DFT results

## tetragonal CaGeIr2Si (No. 107)
DFT (r2SCAN) results
magnitude of e²qQ/h at the Ir site: 107 MHz
highest Ir NQR frequency: 57.8 MHz

## triclinic C11H20AuClN4O (No. 2), 197Au Mössbauer effect
r2SCAN+rVV10 results
Mössbauer quadrupole splitting of gold: -10.65 mm/s
electric field gradient (EFG) Vzz at gold nuclei: -100 ×10²¹ V/m²
quadrupole asymmetry parameter for gold: 0.12

## GdAuSe2 (P-421m), 197Au Mössbauer spectrum
DFT (r2SCAN) results
Mössbauer quadrupole splitting of gold: 1.09 mm/s
electric field gradient (EFG) Vzz at gold nuclei: 10.3 ×10²¹ V/m²
quadrupole asymmetry parameter for gold: 0.00

## tetragonal Al5CrIr (No. 123)
DFT (r2SCAN) results
magnitude of e²qQ/h at the Ir site: 273 MHz
highest Ir NQR frequency: 136 MHz

## orthorhombic AuLa4Sn8 (No. 25), 197Au Mössbauer effect
DFT (r2SCAN) results
Mössbauer quadrupole splitting of gold: 0.24 mm/s
electric field gradient (EFG) Vzz at gold nuclei: 2.30 ×10²¹ V/m²
quadrupole asymmetry parameter for gold: 0.03

## monoclinic Co2Ni (No. 12)
r2SCAN with spin–orbit coupling results
nickel orbital moment m_orb for the [1 0 −0.91] spin direction: 0.047 Bohr magnetons
nickel orbital moment m_orb for the [0.47 0 1] spin direction: 0.044 Bohr magnetons

## Ca7V3N9 (P21/m)
r2SCAN shifted to the HSE06 gap results
lowest photon energy with direct absorption coefficient α_dir ≥ 10 μm⁻¹: 1.78 eV

## rhombohedral O24P6Ti3W (No. 146), for T = 300 K
DFT (r2SCAN) results
Γ_4ph as a percentage of Γ_total for heat-carrying phonons: 15
coherence contribution to lattice thermal conductivity in percent: 46

## Hf3Rh5 contact on Ga2AsSb (110)
r2SCAN with HSE06 band edges results
remark: this method failed its lab check
barrier height ΦBn: 0.12 eV
barrier height ΦBp: 0.29 eV

## baddeleyite-type NOTa, tantalum self-interstitial (Ta(i)), defect formation energy minimized over growth conditions
r2SCAN with HSE06 band edges results
remark: further charges may be stable
formation energy (EF = Eg/2): 2.52 eV

## 3R-CS2Ta2
r2SCAN with spin–orbit coupling results
remark: The undoped crystal's own electrons and holes change the coefficient by 10 μV/K or more up to 10²¹ per cm³ at 300 K, up to 10²¹ at 600 K and up to 10²¹ at 900 K, and the second set's often at heavier doping and lower temperature too. Those values, of which some even have their sign reversed, hang on the overlap, and on giving electrons and holes the same relaxation time. r2SCAN can close a real gap
Seebeck tensor component Scc at 300 K without doping: 6 μV K⁻¹
Seebeck tensor component Scc at 900 K without doping: 15 μV K⁻¹

## Na3AgO2 (Ibam), Ho on Na's site, site 4a at 0 0 0.25
r2SCAN with HSE06 band edges results
remark: further charges may be stable; 4f levels left out
(+1/0) donor level below the conduction band: 0.16 eV

## As2TeSe2 (C2/m), F on Se's site, site 4i at 0.14 0 0.97
hybrid DFT (HSE06) results
remark: further charges may be stable
(+1/−1) transition level above the valence band: 0.91 eV
(+1/−1) transition level below the conduction band: 0.08 eV

## monoclinic ordered La2Sn0.5Ge0.5 (No. 11), 119Sn Mössbauer effect
DFT (r2SCAN) results
quadrupole asymmetry parameter for tin: 0.41

## monoclinic Co3FeMgO8 (No. 12)
hybrid DFT (HSE06) results
calculated lowest direct bandgap: 2.52 eV

## rhombohedral Au4Sc2YZn (No. 166)
DFT (r2SCAN) results
B/G: 5.59
shear sound velocity: 1.24 km s⁻¹
Debye velocity: 1.40 km s⁻¹
characteristic Debye temperature Θ: 155 K